[r²SCAN] Pt7GaGe2Bi2 [I4/mmm, #139]: wavelength (dip in reflectance) = 630 nm, reflectance (dip in reflectance) = 56 %
[r²SCAN] AgCoSe2 [P2_1/m, #11]: wavelength (dip in reflectance) = 450 nm, reflectance (dip in reflectance) = 37 %
[r²SCAN] CaNi2Zn4 [I4/mmm, #139]: wavelength (dip in reflectance) = 530 nm, reflectance (dip in reflectance) = 43 %
[r²SCAN] CaAg4Sb2 [R-3m, #166]: wavelength (dip in reflectance) = 460 nm, reflectance (dip in reflectance) = 46 %
[r²SCAN+rVV10] Y2NiTe [R3m, #160]: wavelength (dip in reflectance) = 520 nm, reflectance (dip in reflectance) = 33 %
[r²SCAN] Hf4GeAs3 [P-3m1, #164]: wavelength (dip in reflectance) = 410 nm, reflectance (dip in reflectance) = 36 %
[r²SCAN] HfZrCoNi [F-43m, #216]: wavelength (dip in reflectance) = 450 nm, reflectance (dip in reflectance) = 42 %
[r²SCAN] SrLa2Pt2 [P4/mbm, #127]: wavelength (dip in reflectance) = 450 nm, reflectance (dip in reflectance) = 38 %